DFT results

Task: estimate the r2SCAN result for RhSb in Pnma, no. 62.
Answer: phonon-limited electrical resistivity at 300 K in the lowest-resistivity direction 25.12 μΩ-cm

Task: estimate the PBEsol result for ZrCuSiAs in P4/nmm.
Answer: phonon-limited electrical resistivity at 300 K in the lowest-resistivity direction 14.08 μΩ-cm, electrical resistivity anisotropy ratio (max/min) 2.84, electron-phonon resistivity at 77 K in the Ziman approximation 1.67 μΩ-cm, phonon-limited (1/ρ)(dρ/dT) at T = 300 K 0.40 % per K, τ_Drude(300 K) 26.3 fs and unscreened plasma energy ħω_p calculated with the PBEsol functional 3.22 eV

Q: What does r2SCAN give for PtTe in R-3m, no. 166?
A: The phonon-limited electrical resistivity at 300 K in the lowest-resistivity direction is 10.80 μΩ-cm.

Q: What does r2SCAN give for η-Ti3N2?
A: The phonon-limited electrical resistivity at 300 K in the lowest-resistivity direction is 30.25 μΩ-cm, the electrical resistivity anisotropy ratio (max/min) is 1.70, the ρph(77 K) from Ziman's formula with r2SCAN is 2.53 μΩ-cm, the phonon-limited temperature coefficient of resistivity α (r2SCAN, 300 K) is 0.463 % per K, the τ_Drude (300 K, r2SCAN) is 14.6 fs and the unscreened plasma frequency ωp from the r²SCAN functional is 2.84 eV.

Q: What does PBEsol give for TcZr in Pm-3m, no. 221?
A: The phonon-limited electrical resistivity at 300 K in the lowest-resistivity direction is 7.15 μΩ-cm, the electrical resistivity anisotropy ratio (max/min) is 1.00, the electron-phonon resistivity at 77 K in the Ziman approximation is 1.01 μΩ-cm, the phonon-limited (1/ρ)(dρ/dT) at T = 300 K is 0.37 % per K, the τ_Drude(300 K) is 11.2 fs and the unscreened plasma energy ħω_p calculated with the PBEsol functional is 7.80 eV.

Task: estimate the PBEsol result for Ni3HgInS2 in R-3m.
Answer: phonon-limited electrical resistivity at 300 K in the lowest-resistivity direction 17.10 μΩ-cm, electrical resistivity anisotropy ratio (max/min) 1.70, electron-phonon resistivity at 77 K in the Ziman approximation 3.11 μΩ-cm, phonon-limited (1/ρ)(dρ/dT) at T = 300 K 0.37 % per K, τ_Drude(300 K) 20.4 fs and unscreened plasma energy ħω_p calculated with the PBEsol functional 3.48 eV

Task: estimate the PBEsol result for PbMgLi2 in F-43m, no. 216.
Answer: phonon-limited electrical resistivity at 300 K in the lowest-resistivity direction 47.31 μΩ-cm, electrical resistivity anisotropy ratio (max/min) 1.00, electron-phonon resistivity at 77 K in the Ziman approximation 8.39 μΩ-cm, phonon-limited (1/ρ)(dρ/dT) at T = 300 K 0.36 % per K, τ_Drude(300 K) 21.6 fs and unscreened plasma energy ħω_p calculated with the PBEsol functional 2.19 eV

Q: What does r2SCAN give for CdPt5P in P4/mmm, no. 123?
A: The phonon-limited electrical resistivity at 300 K in the lowest-resistivity direction is 14.58 μΩ-cm.